Calculations on an oxygen interstitial defect next to an oxygen interstitial defect in zinc-blende Si₀.₅Ge₀.₅ (an ordered alloy, charge 0, atom: O with 1 Si at 1.62 Å and 1 Ge at 1.84 Å, part of the defect) with HSE06 ΔSCF on r²SCAN geometries (remark: such values missed their lab check; one k-point can split like atoms by about 0.3 eV) yield a core-level O 1s binding-energy shift (relative to interstitial O at charge 0) of -0.04 eV.

Calculations on a silicon vacancy defect next to a hydrogen interstitial defect in alpha-quartz silica (P3₂21, No. 154) (charge -1, atom: O with 1 Si at 1.56 Å, 1.4 Å from the defect) with HSE06 ΔSCF on r²SCAN geometries (remark: such values missed their lab check) yield a core-level O 1s binding-energy shift (relative to the perfect crystal) of -3.95 eV.

Calculations on a fluorine-on-oxygen substitution in monoclinic hafnium oxide (charge -1, on the O site with 3 Hf at 2.04 to 2.14 Å, atom: O with 3 Hf at 2.02 to 2.12 Å, 2.7 Å from the defect) with HSE06 ΔSCF on r²SCAN geometries (remark: such values missed their lab check) yield a core-level O 1s binding-energy shift (relative to the same site in the perfect crystal) of -0.55 eV and a core-level O 1s binding-energy shift (relative to the mean over O's sites in the perfect crystal) of -0.81 eV.

With PBEsol ΔSCF on r²SCAN geometries, we obtain for an O atom (bonded to 3 Hf at 2.04 to 2.12 Å; 2.8 Å from the defect's centre; 4.5 Å into the monoclinic HfO2(010) from the electrode's outer plane) at Cl on O's site (2.1 Å into the monoclinic HfO2(010) from the electrode's outer plane) in a stack of monoclinic HfO2(010) between W(110) electrodes with 5.6 more O per nm² (remark: atoms' shifts narrowly missed their lab check; one small model of the interface; includes a wider rearrangement of the stack; atoms move off their sites) a core-level O 1s binding-energy shift (relative to the same atom without the defect) of -0.70 eV, an initial-state part of the O 1s shift (relative to the same atom without the defect) of -0.63 eV and a final-state (screening) part of the O 1s shift (relative to the same atom without the defect) of -0.07 eV.

Calculations on an O atom (bonded to 1 Si at 1.62 Å and 1 Hf at 1.97 Å with an angle of 129°; 1.0 Å into the amorphous HfO2 from the SiO2/HfO2 interface nearest the channel's lower face) in a stack of HfO2/nitrided SiO2 on Si(001) with HSE06 ΔSCF (remark: atoms' shifts narrowly missed their lab check; one small model of the interface; includes this model's interface dipole) yield a core-level O 1s binding-energy shift (relative to the mean line inside the amorphous SiO2 on the channel's upper face) of -0.74 eV.

Calculations on an O atom (of a hydroxyl; neighbours In at 2.18 Å (which has 5 O), In at 2.28 Å (6 O), In at 2.38 Å (5 O); H at 0.977 Å; 0.98 Å from the defect) at interstitial H (charge +1; as a hydroxyl; nearest metals In at 2.6 Å, Ga at 2.6 Å, In at 2.7 Å, Ga at 2.8 Å and In at 2.8 Å) in amorphous mixed oxide of indium, gallium and zinc in the atomic proportions 2:1:1 with r²SCAN ΔSCF (remark: a learned potential made the glass; without the cell's charged background, about 0.2 eV higher per unit of positive charge) yield a core-level O 1s binding-energy shift (relative to its element's mean in the defect-free film) of 1.74 eV.

Calculations on an O atom (neighbours In at 2.05 Å (which has 5 O), In at 2.09 Å (5 O), In at 2.17 Å (6 O); 2.53 Å from the defect) at an O vacancy holding one H (charge +1; as H on metal; the missing O was bonded to 4 In; nearest metals In at 2.1 Å, In at 2.2 Å, In at 2.2 Å, In at 2.4 Å and Zn at 3.5 Å) in amorphous indium-zinc oxide (1:1 In:Zn) with r²SCAN ΔSCF (remark: not checked against measurements; a learned potential made the glass; without the cell's charged background, about 0.2 eV higher per unit of positive charge) yield a core-level O 1s binding-energy shift (relative to its element's mean in the defect-free film) of -0.03 eV.

Calculations on an O atom (neighbours Ga at 1.78 Å (which has 4 O), Ga at 1.88 Å (5 O), Zn at 2.01 Å (4 O); 2.55 Å from the defect) at an O vacancy holding one H (charge -1; as H on metal; the missing O was bonded to 1 Ga and 2 Zn; nearest metals Zn at 1.6 Å, Ga at 1.7 Å, Zn at 2.1 Å, Zn at 2.8 Å and Zn at 3.7 Å) in reduced-density amorphous InGaZnO₄ (ρ = 5.24 g cm⁻³) with HSE06 ΔSCF on r²SCAN geometries (remark: not checked against measurements; a learned potential made the glass; it may ionize in a larger cell; metals trap two of the electrons, and in HSE06 such forms are almost never as stable as charge +1; without the cell's charged background, about 0.2 eV higher per unit of positive charge) yield a core-level O 1s binding-energy shift (relative to its element's mean in the defect-free film) of -0.93 eV.

With LAK ΔSCF on r²SCAN geometries, we obtain for an O atom (neighbours Zn at 1.83 Å (which has 3 O), Zn at 1.89 Å (5 O), Zn at 1.94 Å (4 O); 3.22 Å from the defect) at an O vacancy (charge +2; the missing O was bonded to 4 Zn; nearest metals Zn at 2.3 Å, Zn at 2.7 Å, Zn at 2.8 Å, Zn at 3.4 Å and Zn at 3.7 Å) in amorphous Ga-Zn oxide (Ga:Zn = 1:5) (remark: not checked against measurements; a learned potential made the glass; without the cell's charged background, about 0.2 eV higher per unit of positive charge) a core-level O 1s binding-energy shift (relative to its element's mean in the defect-free film) of -0.86 eV.

Calculations on an O atom (neighbours Ga at 1.80 Å (which has 4 O), Ga at 1.82 Å (3 O), In at 2.16 Å (6 O); 2.61 Å from the defect) at an O vacancy holding one H (charge +1; as H on metal; the missing O was bonded to 1 In and 2 Ga; nearest metals Ga at 1.9 Å, Ga at 1.9 Å, In at 2.7 Å, Zn at 3.4 Å and In at 3.5 Å) in amorphous mixed oxide of indium, gallium and zinc in the atomic proportions 1:3:2 with LAK ΔSCF on r²SCAN geometries (remark: not checked against measurements; a learned potential made the glass; without the cell's charged background, about 0.2 eV higher per unit of positive charge) yield a core-level O 1s binding-energy shift (relative to its element's mean in the defect-free film) of 0.31 eV.

Calculations on an O atom (neighbours Ga at 1.89 Å (which has 5 O), Ga at 1.89 Å (4 O), Ga at 2.00 Å (4 O); 3.71 Å from the defect) at an O vacancy holding two H (charge 0; as two H on metals; the missing O was bonded to 2 Ga and 1 Zn; nearest metals Ga at 1.8 Å, Zn at 1.9 Å, Ga at 2.2 Å, Zn at 3.2 Å and Ga at 3.2 Å) in amorphous gallium-zinc oxide (1:1 Ga:Zn) with r²SCAN ΔSCF (remark: not checked against measurements; a learned potential made the glass) yield a core-level O 1s binding-energy shift (relative to its element's mean in the defect-free film) of 0.17 eV.

Calculations on an added O atom (bonded to 1 H at 0.96 Å and 1 Si at 1.65 Å with an angle of 114°; 0.3 Å into the amorphous SiO2 from the interface) at a regular Si-Si bond with added H and OH (charge 0; 0.6 Å into the Si from the interface) in a stack of SiO2 on Si(001) (model 2) with PBEsol ΔSCF on HSE06 geometries (remark: atoms' shifts narrowly missed their lab check; one small model of the interface) yield a core-level O 1s binding-energy shift (relative to the mean line inside the amorphous SiO2 without the defect) of -0.68 eV, an initial-state part of the O 1s shift (relative to the mean line inside the amorphous SiO2 without the defect) of 0.00 eV and a final-state (screening) part of the O 1s shift (relative to the mean line inside the amorphous SiO2 without the defect) of -0.68 eV.

Calculations on an O atom (bonded to 3 Al at 1.74 to 1.89 Å; 2.5 Å from the defect's centre; 5.1 Å into the amorphous Al2O3 from the interface) at an O vacancy (charge 0; 5.2 Å into the amorphous Al2O3 from the interface) in a stack of amorphous Al₂O₃ on an amorphous InGa₃Zn₂O₈ substrate with HSE06 ΔSCF (remark: atoms' shifts narrowly missed their lab check; one small model of the interface; includes this model's interface dipole) yield a core-level O 1s binding-energy shift (relative to the mean line inside the amorphous InGa3Zn2O8 without the defect) of -0.62 eV.

Calculations on an O atom (neighbours Zn at 1.91 Å (which has 4 O), Zn at 1.99 Å (5 O), In at 2.13 Å (5 O), Zn at 2.35 Å (5 O)) in amorphous In-Ga-Zn oxide (In:Ga:Zn = 5:1:3) (defect-free, quenched sample 2) with HSE06 ΔSCF on r²SCAN geometries (remark: not checked against measurements; a learned potential made the glass) yield a core-level O 1s binding-energy shift (relative to its element's mean in the defect-free film) of -0.22 eV.

Calculations on an O atom (bonded to 3 Al at 1.75 to 1.88 Å; 5.2 Å into the amorphous Al2O3 from the interface) in a stack of amorphous Al₂O₃ on an amorphous SiO₂ substrate with PBEsol ΔSCF on HSE06 geometries (remark: atoms' shifts narrowly missed their lab check; one small model of the interface) yield a core-level O 1s binding-energy shift (relative to the mean line inside the amorphous Al2O3) of -0.01 eV, an initial-state part of the O 1s shift (relative to the mean line inside the amorphous Al2O3) of 0.07 eV and a final-state (screening) part of the O 1s shift (relative to the mean line inside the amorphous Al2O3) of -0.08 eV.

With PBEsol ΔSCF on r²SCAN geometries, we obtain for a sulfur-on-oxygen substitution next to a zinc vacancy defect in wurtzite zinc oxide (P6₃mc, No. 186) (charge 0, atom: O with 1 S at 1.76 Å and 3 Zn at 2.07 to 2.18 Å, 1.7 Å from the defect) (remark: such values missed their lab check) a core-level O 1s binding-energy shift (relative to the perfect crystal) of 1.23 eV.

With r²SCAN ΔSCF, we obtain for the O atom (of those within 4 Å) whose 1s level changes most at an O vacancy (charge +2) in amorphous mixed oxide of indium, gallium and zinc in the atomic proportions 3:1:2 (remark: not checked against measurements; a learned potential made the glass; without the cell's charged background, about 0.2 eV higher per unit of positive charge; some sites include a lasting rearrangement of the glass) a core-level O 1s binding-energy shift (relative to its element's mean in the defect-free film, mean over the 3 sites where it's bonded to 1 In, 1 Ga and 1 Zn) of 0.35 eV.

With r²SCAN ΔSCF on r²SCAN+rVV10 geometries, we obtain for an O atom (in C3H9GeO3; bonded to C and Ge) of reacted Ge(OMe)4 (split into C3H9GeO3 (on Cu) and CH3O (on Cu)) on clean (111) surface of copper (1.14 nm⁻² coverage) (remark: not checked against measurements; other products may be lower) a core-level O 1s binding-energy shift (relative to O bonded to C and Ge in gaseous Ge(OMe)4, after adding the adsorbate-free surface's work function) of -1.52 eV, an initial-state part of the O 1s shift (relative to O bonded to C and Ge in gaseous Ge(OMe)4, after adding the adsorbate-free surface's work function) of 0.67 eV and a final-state (screening) part of the O 1s shift (relative to O bonded to C and Ge in gaseous Ge(OMe)4, after adding the adsorbate-free surface's work function) of -2.19 eV.

With r²SCAN ΔSCF, we obtain for an O atom (of a hydroxyl; neighbours Ga at 1.94 Å (which has 5 O), Ga at 2.01 Å (5 O); H at 0.983 Å; 0.98 Å from the defect) at interstitial H (charge +1; as a hydroxyl; nearest metals Ga at 2.4 Å, Ga at 2.5 Å, Zn at 2.8 Å, Zn at 2.9 Å and Zn at 3.3 Å) in amorphous gallium-zinc oxide (2:1 Ga:Zn) (remark: a learned potential made the glass; includes a lasting rearrangement of the glass; without the cell's charged background, about 0.2 eV higher per unit of positive charge) a core-level O 1s binding-energy shift (relative to its element's mean in the defect-free film) of 1.14 eV.

Calculations on an O atom (of a hydroxyl; neighbours In at 2.18 Å (which has 6 O), In at 2.35 Å (6 O), In at 2.36 Å (6 O); H at 0.974 Å; 0.97 Å from the defect) at interstitial H (charge +1; as a hydroxyl; nearest metals In at 2.7 Å, In at 2.8 Å, In at 2.9 Å, In at 2.9 Å and In at 3.0 Å) in amorphous mixed oxide of indium, gallium and zinc in the atomic proportions 2:3:1 with r²SCAN ΔSCF (remark: a learned potential made the glass; without the cell's charged background, about 0.2 eV higher per unit of positive charge) yield a core-level O 1s binding-energy shift (relative to its element's mean in the defect-free film) of 1.45 eV.

Calculations on an O atom (bonded to 1 Al at 1.87 Å, 2 Hf at 2.08 to 2.56 Å and 1 Ti at 2.08 Å; bonded to the added Al; 2.0 Å into the monoclinic HfO2(010) from the electrode's outer plane) at Al on N's site (2.4 Å into the monoclinic HfO2(010) from the electrode's outer plane) in a stack of monoclinic HfO₂(010) sandwiched between TiN(001) electrodes with an excess of 3.7 O atoms/nm² with r²SCAN ΔSCF (remark: atoms' shifts narrowly missed their lab check; one small model of the interface; includes a wider rearrangement of the stack; atoms move off their sites) yield a core-level O 1s binding-energy shift (relative to the same atom without the defect) of 0.85 eV.

Calculations on an O atom (bonded to 4 Hf at 2.07 to 2.79 Å; 1.9 Å from the defect's centre; 2.2 Å into the monoclinic HfO2 from the interface) at an O vacancy (charge +2; 1.5 Å into the monoclinic HfO2 from the interface) in a stack of m-HfO₂(001)/a-SiO₂ heterostructure with HSE06 ΔSCF (remark: atoms' shifts narrowly missed their lab check; one small model of the interface) yield a core-level O 1s binding-energy shift (relative to the same atom without the defect) of 1.02 eV.

Calculations on a random atom in amorphous indium-zinc oxide (1:3 In:Zn) (pristine structure) with HSE06 ΔSCF on r²SCAN geometries (remark: not checked against measurements; a learned potential made the glass) yield a core-level O 1s binding-energy shift (relative to its element's mean in the defect-free film, mean over the 11 sites where it's bonded to 1 In and 3 Zn) of 0.01 eV, a core-level O 1s binding-energy shift (relative to its element's mean in the defect-free film, mean over the 6 sites where it's bonded to 4 Zn) of 0.21 eV, a core-level Zn 2p binding-energy shift (relative to its element's mean in the defect-free film, mean over 8 sites) of -0.05 eV, a core-level Zn 2p binding-energy shift (relative to its element's mean in the defect-free film, lowest of 8 sites) of -0.42 eV, a core-level Zn 2p binding-energy shift (relative to its element's mean in the defect-free film, highest of 8 sites) of 0.22 eV and a scatter (1σ) of the core-level Zn 2p binding-energy shift (over 8 sites) of 0.23 eV.

With r²SCAN ΔSCF on r²SCAN+rVV10 geometries, we obtain for an O atom (bonded to H, and to Al and 2 Ru of the surface) of intact adsorbed OH on bare RuAl(110) (coverage 1.00 per nm²) (remark: not checked against measurements) a core-level O 1s binding-energy shift (relative to O bonded to 2 H in gaseous H2O, after adding the adsorbate-free surface's work function) of -2.98 eV, an initial-state part of the O 1s shift (relative to O bonded to 2 H in gaseous H2O, after adding the adsorbate-free surface's work function) of 1.79 eV and a final-state (screening) part of the O 1s shift (relative to O bonded to 2 H in gaseous H2O, after adding the adsorbate-free surface's work function) of -4.77 eV.